{"compound": "a Ga vacancy near the interface of Al2O3 on GaN(0001)", "system": "0.8 Å into the GaN from interface 1, the Ga face, (0001), of GaN against Al2O3, at a site bonded to 3 N + 1 O", "method": "HSE", "remark": "one site in one model; the defect moves or rebonds away from this site; includes a wider rearrangement of the stack; not converged with the cell's size; this method missed its lab check; includes rebonding", "vertical level above valence band of GaN (charge +3 to +2) [eV]": 3.11, "relaxation energy after the vertical transition (charge +3 to +2) [eV]": 1.55, "vertical level above valence band of GaN (charge +2 to +3) [eV]": 0.11, "relaxation energy after the vertical transition (charge +2 to +3) [eV]": 1.45, "mass-weighted displacement ΔQ between the charge states (+3/+2) [amu^½ Å]": 3.8}